First-principles data

RPBE predicts that LaPt2Ge2 [I4/mmm] (pressure: 8 GPa) has a density of states within about 0.2 eV of the Fermi level of 0.600 states/eV per atom.
PET-OMat-S (machine-learned potential) predicts that ordered Sn0.375Si0.625 [R3m] has a lowest optical phonon at the zone centre (negative if imaginary) of 46.50 cm⁻¹.
DFT (PBEsol) predicts that TiSi [Cmmm] (pressure: 5 GPa) has a density of states within about 0.2 eV of the Fermi level of 0.509 states/eV per atom.
r2SCAN+rVV10 gives MnPtAgSn [F-43m] (remark: doubtful: it includes the strain energy of another functional's geometry) a formation energy of -0.30 eV per atom.
HSE06@PBE predicts that BiGaO3 [R-3c] has a calculated band gap of 3.59 eV.
rVV10 predicts that NaYF4 [R-3m] has a lowest optical phonon at the zone centre (negative if imaginary) of 106.5 cm⁻¹.
DFT (PBEsol) gives Ni3Ag3Sn2 [Pmm2] (-1% biaxial strain in the (010) plane) a density of states within about 0.2 eV of the Fermi level of 0.591 states/eV per atom, an energy relative to the unstrained cell of 1.448 meV/atom and a mean in-plane stress, positive in tension of -1.492 GPa.
DFT (PBEsol) predicts that ScI2 [Fm-3m] has a density of states within about 0.2 eV of the Fermi level of 1.771 states/eV per atom, a mean Fermi velocity of 1.558 10⁵ m/s, a Drude plasma energy (mean over directions) of 2.541 eV and a resistivity times mean free path, ρλ (mean over directions) of 16.07 10⁻¹⁶ Ω m².
In experiments on unstrained Zn3P2 (tetragonal, P42/nmc), a = 8.113, c = 11.473 Å and the density is 4.55 g/cm³ (286 K). DFT (PBEsol) predicts that α-Zn3P2 [P42/nmc] (+1.5% biaxial strain in the (100) plane) has a lattice constant c of 11.40 Å, a density of 4.688 g/cm³, a mean distance to the nearest neighbour of 2.352 Å, a shortest distance from P to its first shell of neighbours of 2.312 Å, a longest distance from P to its first shell of neighbours of 2.591 Å and a strain normal to the (100) plane of -0.929 %.
DFT (PBEsol) predicts that GeSc2Te4 [I-4m2] has a formation energy of -0.81 eV per atom.
vdW-DF2 predicts that HfZr2GeO8 [Cm] has a formation energy of -3.16 eV per atom.
r2SCAN meta-GGA predicts that Nb7MoN8 [Pmm2] has a volume of 10.6 Å³ per atom.
DFT (PBEsol) predicts that SnSi11 [C222] ((001) biaxial strain, ε = -1.6%) has a density of states within about 0.4 eV of the Fermi level of 0.364 states/eV per atom and a mean in-plane stress, positive in tension of -3.571 GPa.
PET-OMat-S (machine-learned potential) gives KScHf2O6 [P4/mmm] a volume of 13.4 Å³ per atom.
PW91 gives PtMgO2 [R-3m] a volume of 11.6 Å³ per atom.
revTPSS predicts that Fe2IrNi5 [I4/mmm] (pressure: 16 GPa) has a density of states within about 0.2 eV of the Fermi level of 0.786 states/eV per atom, a spin polarisation near the Fermi level of -33.43 % and a largest spin moment on one atom of 2.853 μB.
GFN1-xTB (tight binding) gives ordered W0.75Mo0.25Se2 [Pmm2] ((010) biaxial strain, ε = +2%) a calculated smallest direct gap of 1.367 eV.
DFT (PBE) gives Ag2BiNbO6 [R-3] a formation energy of -1.16 eV per atom.
DFT (PBE) gives zinc-blende AlAs [F-43m] (under uniaxial strain of -1% in the [111] direction) an energy relative to the unstrained cell of 0.929 meV/atom and a uniaxial stress, positive in tension of -1.231 GPa.
GFN1-xTB (tight binding) predicts that ordered WS1.5Se0.5 [P21/m] has a calculated band gap of 1.64 eV.
DFT (PBEsol) gives CuZnO2 [P3m1] (remark: doubtful) a formation energy of -0.94 eV per atom.
Experimentally, GaAs (zincblende, F-43m) has a formation enthalpy of -74 kJ/mol. PET-MAD-S 1.6 (machine-learned potential) gives wurtzite GaAs [P63mc] a formation energy of -0.43 eV per atom.
PET-OMat-S (machine-learned potential) gives KTiPCl [R3m] (under uniaxial strain of -4.5% in the [0001] direction) a volume of 22.9 Å³ per atom.
DFT (PBE) predicts that La2ScAlO6 [P4/mmm] (remark: doubtful) has a hole mass (harmonic mean over directions) of 1.029 m_e.